First-principles data

With hybrid DFT (HSE06), we obtain for the (100) facet of In2Al3P2As3 (Imm2) (film 4.1 angstroms in thickness) a surface energy of 0.6 J/m².

With PET-OMAD-S (machine-learned potential), we obtain for the (110) surface of Pb4SnSSe4 (C2/m) (8.1 Å film) a surface energy of 0.4 J/m².

With MACE-MPA-0 (machine-learned potential), we obtain for the (010) facet of CaLaCuTe3 (P21/m) (film 6.4 angstroms in thickness) a surface energy of 0.6 J/m².

Calculations on the (010) facet of Rh2O3(II) (film 10.3 angstroms in thickness) with r2SCAN+SOC (remark: doubtful: it includes the strain energy of another functional's geometry) yield a surface energy of 2.0 J/m².

With rev-vdW-DF2, we obtain for the (100) surface of Sc2Pd2Sn (P4/mbm) (7.5 Å film) (remark: doubtful: it includes the strain energy of another functional's geometry) a surface energy of 1.5 J/m².

Calculations on the (010) facet of La5FeAg2 (Pbam) (film 12.2 angstroms in thickness) with DFT (r2SCAN) (remark: doubtful: it includes the strain energy of another functional's geometry) yield a surface energy of 0.7 J/m².

With hybrid DFT (HSE06), we obtain for the (001) facet of IrAg2Zn8 (Immm) (film 17.0 angstroms in thickness) (remark: doubtful: it includes the strain energy of another functional's geometry) a surface energy of 0.9 J/m².

With HSEsol, we obtain for the (110) surface of Cs2Hg3Ge2S8 (P-1) (8.0 Å film) (remark: doubtful: it includes the strain energy of another functional's geometry) a surface energy of 0.2 J/m².

With r2SCAN+SOC, we obtain for the (110) facet of NaPoSe2 (I41/amd) (film 8.4 angstroms in thickness) (remark: doubtful: it includes the strain energy of another functional's geometry) a surface energy of 0.3 J/m².

With DFT (r2SCAN), we obtain for the (11-20) surface of Ir3Pt (R-3m) (6.8 Å film) a surface energy of 2.8 J/m².

With vdW-DF2, we obtain for the (100) facet of CdHg2Se2Te (Cmc21) (film 13.2 angstroms in thickness) (remark: doubtful: it includes the strain energy of another functional's geometry) a surface energy of 0.2 J/m².

Calculations on the (100) facet of Nb4Mo (I4/m) (film 10.9 angstroms in thickness) with DFT-PBEsol yield a surface energy of 2.9 J/m².

Calculations on the (11-20) surface of SnSi3C2Ge2 (P3m1) (9.0 Å film) with DFT (r2SCAN) yield a surface energy of 0.8 J/m².

With r2SCAN+SOC, we obtain for the (110) surface of LaN2 (Fm-3m) (4.1 Å film) a surface energy of -1.9 J/m².

Calculations on the (110) surface of HgS (P42/mnm) (12.7 Å film) with hybrid DFT (HSE06) (remark: doubtful: it includes the strain energy of another functional's geometry) yield a surface energy of 0.2 J/m².

With DFT (r2SCAN), we obtain for the (010) surface of Mn2GeO4 (Pbam) (9.3 Å film) (remark: not the ground state) a surface energy of 1.1 J/m².

With r2SCAN+SOC, we obtain for the (001) facet of Zr2BN (Cmcm) (film 6.4 angstroms in thickness) (remark: doubtful: it includes the strain energy of another functional's geometry) a surface energy of 2.6 J/m².

With r2SCAN+rVV10, we obtain for the (100) facet of WCoPt2 (I4/mmm) (film 5.7 angstroms in thickness) (remark: doubtful: it includes the strain energy of another functional's geometry) a surface energy of 2.9 J/m².

Calculations on the (010) facet of CuAlSeTe (Cc) (film 16.3 angstroms in thickness) with hybrid DFT (HSE06) yield a surface energy of 0.4 J/m².

With AM05, we obtain for the (110) facet of Ni4ZnAl3 (P4/mmm) (film 8.1 angstroms in thickness) (remark: doubtful: it includes the strain energy of another functional's geometry) a surface energy of 2.1 J/m².

With DFT-PBEsol, we obtain for the (010) surface of Ca2Cu2Sn (C2/c) (5.6 Å film) a surface energy of 0.8 J/m².

Calculations on the (100) facet of Cs2SnHg2Te4 (C2/m) (film 8.1 angstroms in thickness) with SevenNet-0 (machine-learned potential) yield a surface energy of 0.1 J/m².

Calculations on the (11-20) facet of SrHgPb (P63mc) (film 7.5 angstroms in thickness) with rev-vdW-DF2 (remark: doubtful: it includes the strain energy of another functional's geometry) yield a surface energy of 0.7 J/m².

With hybrid DFT (HSE06), we obtain for the (100) surface of PtNi8 (I4/mmm) (15.0 Å film) (remark: doubtful: it includes the strain energy of another functional's geometry) a surface energy of 1.3 J/m².

With hybrid DFT (HSE06), we obtain for the (101) surface of Ga2Te5 (I4/m) (15.4 Å film) a surface energy of 0.2 J/m².

With DFT-PBEsol, we obtain for the (11-20) facet of AcTlSe2 (R-3m) (film 11.3 angstroms in thickness) a surface energy of 0.6 J/m².

Calculations on the (100) facet of HfTiNiSi2 (I-4m2) (film 9.5 angstroms in thickness) with PET-OMat-S+D3(BJ) (machine-learned potential) yield a surface energy of 2.3 J/m².

Calculations on the (110) facet of SrLaAgIn (F-43m) (film 8.2 angstroms in thickness) with DFT (r2SCAN) yield a surface energy of 0.7 J/m².

Calculations on the (010) facet of MgLa2Pt2Al3 (Cm) (film 10.8 angstroms in thickness) with MS0 (remark: doubtful: it includes the strain energy of another functional's geometry) yield a surface energy of 1.4 J/m².

Calculations on the (100) surface of BaAg4Sb2 (P42/mnm) (12.7 Å film) with MACE-MPA-0 (machine-learned potential) yield a surface energy of 0.5 J/m².

Calculations on the (100) surface of Nb2PdSi2 (P4/mbm) (12.8 Å film) with PET-MAD-S 1.6 (machine-learned potential) yield a surface energy of 2.5 J/m².

Calculations on the (010) facet of Cs2AgNbS4 (Fddd) (film 14.1 angstroms in thickness) with r2SCAN+D3(BJ)+SOC (remark: doubtful: it includes the strain energy of another functional's geometry) yield a surface energy of 0.3 J/m².